Calculated properties

## Tl3InCl4 (Im-3m, cubic)
G₀W₀@r2SCAN (with r2SCAN's spin-orbit coupling added) results
calculated least direct gap by G0W0 with spin-orbit coupling: 2.31 eV
calculated excess of the least direct gap over the band gap by G0W0 with spin-orbit coupling: 0.00 eV

## Rb2S2 (rubidium disulfide) (Immm, orthorhombic)
G₀W₀@r2SCAN (with r2SCAN's spin-orbit coupling added) results
calculated least direct gap by G0W0 with spin-orbit coupling: 4.41 eV
calculated excess of the least direct gap over the band gap by G0W0 with spin-orbit coupling: 0.23 eV

## Li2Ca4Si2O9 (I-42m)
G₀W₀@r2SCAN results
calculated least direct gap by G0W0 with spin-orbit coupling: 6.43 eV
calculated excess of the least direct gap over the band gap by G0W0 with spin-orbit coupling: 0.00 eV

## 1T-zirconium disulfide
G₀W₀@r2SCAN (with r2SCAN's spin-orbit coupling added) results
calculated least direct gap by G0W0 with spin-orbit coupling: 2.78 eV
calculated excess of the least direct gap over the band gap by G0W0 with spin-orbit coupling: 0.63 eV

## K2SnH6 (Fm-3m, cubic)
G₀W₀@r2SCAN (with r2SCAN's spin-orbit coupling added) results
calculated least direct gap by G0W0 with spin-orbit coupling: 3.94 eV
calculated excess of the least direct gap over the band gap by G0W0 with spin-orbit coupling: 0.44 eV

## Ca3Ga2N4 (C2/c, monoclinic)
G₀W₀@r2SCAN (with r2SCAN's spin-orbit coupling added) results
calculated least direct gap by G0W0 with spin-orbit coupling: 3.48 eV
calculated excess of the least direct gap over the band gap by G0W0 with spin-orbit coupling: 0.00 eV

## TlSnIF2 (Cm, monoclinic)
G₀W₀@r2SCAN (with r2SCAN's spin-orbit coupling added) results
calculated least direct gap by G0W0 with spin-orbit coupling: 4.10 eV
calculated excess of the least direct gap over the band gap by G0W0 with spin-orbit coupling: 0.19 eV

## BaPb2S3 (Pmmn, orthorhombic)
G₀W₀@r2SCAN (with r2SCAN's spin-orbit coupling added) results
calculated least direct gap by G0W0 with spin-orbit coupling: 1.80 eV
calculated excess of the least direct gap over the band gap by G0W0 with spin-orbit coupling: 0.01 eV

## K2ZnO2 (Ibam, orthorhombic)
G₀W₀@r2SCAN (with r2SCAN's spin-orbit coupling added) results
calculated least direct gap by G0W0 with spin-orbit coupling: 4.61 eV
calculated excess of the least direct gap over the band gap by G0W0 with spin-orbit coupling: 0.00 eV

## NaNbO2(OH)2 (Pc, monoclinic)
G₀W₀@r2SCAN (with r2SCAN's spin-orbit coupling added) results
calculated least direct gap by G0W0 with spin-orbit coupling: 5.87 eV
calculated excess of the least direct gap over the band gap by G0W0 with spin-orbit coupling: 0.02 eV

## SrCaTi2O6 (Pmn21)
G₀W₀@r2SCAN (with r2SCAN's spin-orbit coupling added) results
calculated least direct gap by G0W0 with spin-orbit coupling: 4.10 eV
calculated excess of the least direct gap over the band gap by G0W0 with spin-orbit coupling: 0.03 eV

## PbTeO3 (P21/m)
G₀W₀@r2SCAN (with r2SCAN's spin-orbit coupling added) results
calculated least direct gap by G0W0 with spin-orbit coupling: 3.93 eV
calculated excess of the least direct gap over the band gap by G0W0 with spin-orbit coupling: 0.31 eV

## Tl4InBrCl4 (R-3m, rhombohedral)
G₀W₀@r2SCAN (with r2SCAN's spin-orbit coupling added) results
calculated least direct gap by G0W0 with spin-orbit coupling: 2.94 eV
calculated excess of the least direct gap over the band gap by G0W0 with spin-orbit coupling: 0.18 eV

## Cs2CdO2 (I4/mmm, tetragonal)
G₀W₀@r2SCAN (with r2SCAN's spin-orbit coupling added) results
calculated least direct gap by G0W0 with spin-orbit coupling: 3.84 eV
calculated excess of the least direct gap over the band gap by G0W0 with spin-orbit coupling: 0.00 eV

## NaAuO2 (sodium aurate) (Cmcm, orthorhombic)
G₀W₀@r2SCAN (with r2SCAN's spin-orbit coupling added) results
calculated least direct gap by G0W0 with spin-orbit coupling: 3.95 eV
calculated excess of the least direct gap over the band gap by G0W0 with spin-orbit coupling: 0.47 eV

## ordered Mg0.5Cd0.5SnP2 (I-42m, tetragonal)
G₀W₀@r2SCAN (with r2SCAN's spin-orbit coupling added) results
calculated least direct gap by G0W0 with spin-orbit coupling: 1.19 eV
calculated excess of the least direct gap over the band gap by G0W0 with spin-orbit coupling: 0.00 eV